According to r²SCAN, an O atom (bonded to 1 Ga and 3 Zn; to 1 Ga and 2 Zn without the defect; 3.05 Å from the defect) at interstitial H (charge +1; as a hydroxyl; nearest metals Zn at 2.3 Å, Zn at 2.4 Å, Ga at 2.5 Å, Ga at 2.8 Å and In at 3.2 Å) in a-InGaZnO₄ model prepared by cooling at 270 K/ps (remark: such values missed their lab check; a learned potential made the glass) has a ¹⁷O quadrupolar coupling constant C_Q of -3.11 MHz and an EFG asymmetry parameter η of 0.68.